First-principles data

According to rev-vdW-DF2, interstitial B inside the layer in free-standing monolayer 2H-MoS2 (remark: the same atoms are lower as another defect; such values missed their lab check) has a charge-state transition level (+/0) referenced to the VBM of 1.00 eV, a charge-state transition level (+/0) under the CBM of 0.73 eV, a vacuum-aligned ε(+1/0) of -5.16 eV, a charge-state transition level (0/-) referenced to the VBM of 1.51 eV, a charge-state transition level (0/-) under the CBM of 0.22 eV and a vacuum-aligned ε(0/-1) of -4.65 eV.
At the HSE06 level, Vac(Ga) in beta-gallium oxide [C2/m] (4-coordinate Ga site, mean Ga–O bond length 1.84 Å, spin-only moments 2 μB (charge +1) and 1 μB (charge 0)) (remark: the same atoms are lower as another defect; one charge is never the lowest (negative U)) shows a charge-state transition level (+/0) referenced to the VBM of 1.70 eV and a charge-state transition level (+/0) under the CBM of 2.51 eV.
At the HISS level, Os on Si's site in β-Si3N4 [P63/m] (net spin 0 μB at charge 0 and 1 μB at charge -1) (remark: this method missed its lab check) shows a charge-state transition level (0/-) referenced to the VBM of 3.88 eV and a charge-state transition level (0/-) under the CBM of 2.74 eV.
At the HSE06 level, As on Al's site in zinc-blende AlP [F-43m] shows a charge-state transition level (2+/+) referenced to the VBM of 0.96 eV, a charge-state transition level (2+/+) under the CBM of 1.33 eV, a charge-state transition level (+/0) referenced to the VBM of 1.43 eV and a charge-state transition level (+/0) under the CBM of 0.86 eV.
According to HSE06, Hf on B's site in BN [F-43m] (remark: spin-orbit coupling matters here, and is left out; less sure for a partly filled d or f shell; the host's gap may be too narrow; this method missed its lab check) has a charge-state transition level (+/0) referenced to the VBM of 5.11 eV and a charge-state transition level (+/0) under the CBM of 0.68 eV.
At the r2SCAN level, the N dopant at the O site of amorphous Ga-Zn-O with cation ratio Ga:Zn = 1:1 (O site originally coordinated by Ga (1.80 Å) and two Zn (1.85 and 1.96 Å)) (remark: a learned potential made the glass; not checked against measurements, and a related check on crystals missed; one site in one model) shows a charge-state transition level (+/-) referenced to the VBM of 0.84 eV.
According to DD-r2SCAN, the H(i)–H(i) center in zircon (ZrSiO4) (global-minimum configuration found for each charge state) (remark: the pair may not be bound; not checked against measurements) has a charge-state transition level (0/2-) referenced to the VBM of 6.42 eV, a pressure coefficient of the (0/-2) charge transition level with respect to the valence band edge of 9 meV/GPa and a rate of change with pressure of EC − ET for the (0/-2) level of 17 meV/GPa.
At the r2SCAN+rVV10+SOC level, O replacing one S atom in isolated 1L puckered GeS (remark: such values missed their lab check) shows a charge-state transition level (0/-) referenced to the VBM of 2.16 eV, a charge-state transition level (0/-) under the CBM of -0.21 eV and a vacuum-aligned ε(0/-1) of -3.17 eV.
According to PBEsol on r2SCAN geometries, a single interstitial Cu atom in a-ZnSnO3 (averaged over cells with only the lowest-energy site of each counted) (remark: not checked against measurements; a learned potential made the glass) has a charge-state transition level (2+/+) referenced to the VBM of 0.44 eV.
At the DD-r2SCAN level, Ru(i) in α-alumina (net magnetization 1 μB (q = +3), 0 μB (q = +2), metastable geometry for q = +2) shows a charge-state transition level (3+/2+) referenced to the VBM of 3.37 eV and a charge-state transition level (3+/2+) under the CBM of 6.78 eV.
At the G₀W₀@r2SCAN + r2SCAN relaxation energies level, Ga on C's site in 3C-SiC [F-43m] (remark: not converged with the cell's size; not checked against measurements) shows a charge-state transition level (0/-) referenced to the VBM of 1.81 eV. Experiment gives SiC (3C, F-43m) a defect level above the valence band of 0.344 eV (for Ga, 300 K, acceptor).
At the r2SCAN+rVV10+SOC level, OH on Se's site in free-standing monolayer 1T-HfSe2 (remark: a shallow level, mostly set by the cell's size; depends on the cell's size; one charge is never the lowest in HSE06 (negative U); such values missed their lab check) shows a charge-state transition level (+/0) referenced to the VBM of 0.61 eV, a charge-state transition level (+/0) under the CBM of 0.18 eV and a vacuum-aligned ε(+1/0) of -5.11 eV.